Computed values

compound & symmetry & system & functional & remark & result \\
\hline
antiparallel bilayer of MoSe2 in AbA BaB stacking & - & sites lettered from the bottom, anions in capitals & HSE06 on r²SCAN+rVV10 geometries & not checked against measurements & calculated E_gap 1.78 eV \\
amorphous Ga-Zn oxide (Ga:Zn = 1:5) & - & O atom (bonded to 1 Ga and 3 Zn; 2.62 Å from the defect) at an O vacancy holding one H (charge -1; as H on metal; the missing O was bonded to 4 Zn; nearest metals Zn at 1.4 Å, Zn at 1.6 Å, Zn at 1.8 Å, Zn at 2.2 Å and Zn at 3.6 Å) & r2SCAN meta-GGA & such values missed their lab check; a learned potential made the glass; metals trap two of the electrons, and in HSE06 such forms are almost never as stable as charge +1 & ¹⁷O C_Q -3.12 MHz; ηQ 0.32 \\
InGaZnO4 (amorphous, quench rate = 3 K/ps) & - & O atom (neighbours Zn at 1.94 Å (which has 5 O), Zn at 2.01 Å (4 O), In at 2.13 Å (5 O), Zn at 2.14 Å (4 O); 2.44 Å from the defect) at interstitial H (charge -1; as H on metal; nearest metals Zn at 1.6 Å, Zn at 1.7 Å, Ga at 2.7 Å, In at 2.9 Å and In at 3.3 Å) & HSE06 on r²SCAN geometries & such values missed their lab check; a learned potential made the glass; usually not the lowest form at this charge; the sign means little, as η is near 1 & ¹⁷O C_Q -3.20 MHz; ηQ 0.92 \\
junction with 4 monolayers of bcc Ta(110) between two fcc Ir(111) electrodes & - & listed from the bottom up, matched at 6:5:6 surface cells, strained by up to 0.9%, each crystal's close-packed rows turned from the last one's by 19° then 19°, the two leads twinned & LAK + Landauer transport & the same calculation in r2SCAN missed its lab check on sharp joins of pure metals; an idealized interface & RA 1.58 fΩ m²; mean electron reflectivity 74.6 %; areal Landauer conductance 0.4722 ×10¹⁵ S/m² \\
the reaction CH2CHCHCH2* → CH2CHCHCH* + H* on Mo(110) & - & - & rev-vdW-DF2 & this method missed its lab check & Ea from the adsorbed reactant 0.60 eV; ETS relative to the gas-phase reactant -2.30 eV \\
single gas-phase pair of neutral Zn and Cs atoms & - & lowest electronic state found, spin-unrestricted & scalar-relativistic r²SCAN & - & expectation value of the total spin-squared operator S² at r = 2.2 Å 0.76; expectation value of the total spin-squared operator S² at r = 2.4 Å 0.76; expectation value of the total spin-squared operator S² at r = 2.6 Å 0.76; expectation value of the total spin-squared operator S² at r = 2.8 Å 0.76; expectation value of the total spin-squared operator S² at r = 3 Å 0.75; expectation value of the total spin-squared operator S² at r = 3.25 Å 0.75 \\
body-centered cubic vanadium & - & r2SCAN structure & HSE06 hybrid DFT & - & ⟨vF⟩ 5.85 ×10⁵ m/s \\
bare W(110) surface & - & C atom (bonded to H and 2 C, and to 2 W of the surface; one of 2 alike) of intact adsorbed thiophene, coverage 0.88 per nm² & r²SCAN+rVV10 & at best metastable, as a reacted form is lower & length of the C–H bond 1.08 Å; lower end of the C–C bond-length range 1.47 Å; maximum C–C bond length 1.48 Å; length of the shortest bond from carbon to surface tungsten 2.40 Å; C-W bond length to surface (max) 2.50 Å; height h above the top non-H atom of the adsorbate-free slab 2.1 Å \\
vanadium on Mo's site in free-standing monolayer MoS2 (2H) under 2% biaxial tension & - & - & dielectric-dependent range-separated hybrid r²SCAN & such values missed their lab check & (-/0) CTL above the VBM 0.94 eV; (-/0) CTL below the CBM 1.29 eV; (0/-1) charge transition level relative to the vacuum level -5.56 eV \\
amorphous hydrogenated silicon carbonitride (a-SiCN:H) containing 21 at.% hydrogen (Si46N32C26H28 model) & - & reaction Si-C + HF → Si-F + H-C of one molecule with one Si-C bond, at one 1.91 Å bond picked as typical, with the attacked Si bonded to 2 N and 2 C, and the leaving C to 4 Si at angles of 98°, 118° and 137° to the bond, with the molecule beside it, before it reacts & r²SCAN+rVV10 & the glass is a bond-switching model & r(Si_attacked–C_leaving) 1.95 Å; Si–F distance (attacked atom to the molecule's F) 2.98 Å; separation of the migrating hydrogen from the molecule-derived fluorine 0.97 Å; C(leaving)–H(transferred) distance 1.76 Å \\
hexagonal Ni6MgGe6 & P6/mmm, #191 & r2SCAN structure & PBEsol + Boltzmann transport with a constant mean free path & the same calculation in r2SCAN missed its lab check; so anisotropic that a polycrystal's value can lie far from the mean & ordinary Hall effect (OHE) coefficient in a weak a-axis magnetic field at 295 K (negative for electrons) -1.88 ×10⁻¹⁰ m³/C; low-field ordinary Hall coefficient RH at 295 K for B ∥ c -4.82 ×10⁻¹⁰ m³/C; 295 K ordinary Hall coeff. (low field, avg. over directions, − for electrons, + for holes) -2.86 ×10⁻¹⁰ m³/C \\
RuSi(110) surface, CsCl prototype, beneath a thin Al2O3 film quenched from the melt & - & layer of 52 atoms per nm², mean of 2 samples, 96 Å² surface cell & r²SCAN + Boltzmann transport & this method missed its lab check on pure metals; a learned potential made the layer; a wider cell would probably scatter more & non-specularity 1 − p of electron scattering (0 if specular) 0.480; (ρ_film − ρ0)·t/2 for a thick film with two identical surfaces, averaged over current directions 15.73 μΩ cm nm; one surface's contribution to (ρ − ρ0)d in a thick film with current along [001] 13.88 μΩ cm nm; one surface's contribution to (ρ − ρ0)d in a thick film with current along [1-10] 17.65 μΩ cm nm \\
cubic boron nitride & F-43m, #216 & intrinsic Frank partial, Burgers vector 1/3⟨111⟩, line along ⟨110⟩, fault plane (111), lowest core structure found, dipole array with cores 12 Å apart & dielectric-dependent r²SCAN hybrid on r²SCAN geometries & not checked against measurements; the cell has little or no gap, so it may not be converged; a split core, whose energy depends on the cell; an electronic state is unsure & average line energy of the B- and N-terminated dislocation cores, sum of core, elastic strain and fault terms 3.837 eV/Å \\
otherwise H-covered Si(110) & - & band of the Si-H stretch of SiH bonded to Ge and two Si (one mode per cell) at the reacting site after the step SiH2Cl2(g) → SiH2Cl* + Cl* (at two bonded surface atoms (bare Ge and bare Ge)), 1.3 nm² cell & DFT (PBEsol) & not checked against measurements; the product may have lower forms & out-of-plane IR intensity per cell 1.5 km/mol \\
aqueous Si-N bond rupture in the Si(OSiH3)2(OH)-NHSiH3 cluster model of Si oxynitride with H3PO4 as the etching species & - & 3 further explicit waters, etchant at 1 mol/L, associative path & r²SCAN-D4/SMD//B3LYP-D4 & this method missed its lab check; ωB97M-V's Si-N barriers are far below those from measured etch rates & effective activation Gibbs energy at 25 °C (maximum rise above the lowest preceding minimum, reactants included) 38.4 kJ/mol; log10 k (Eyring, per bond, k in s⁻¹, 25 °C, 1 M etchant) 6.1 \\
gas-phase ligand exchange WH2Cp2 + Al(CH3)2Cl → WHCp2Cl + AlH(CH3)2 & - & - & transition-state theory with Eckart tunneling on ωB97M-V//ωB97X-D3(BJ) & not checked against measurements & log10 of the high-pressure-limit rate constant (cm³ molecule⁻¹ s⁻¹) at 100 °C -30.4; log10 of the high-pressure-limit rate constant (cm³ molecule⁻¹ s⁻¹) at 200 °C -27.3; log10 of the high-pressure-limit rate constant (cm³ molecule⁻¹ s⁻¹) at 300 °C -25.3; log10 of the high-pressure-limit rate constant (cm³ molecule⁻¹ s⁻¹) at 400 °C -23.8 \\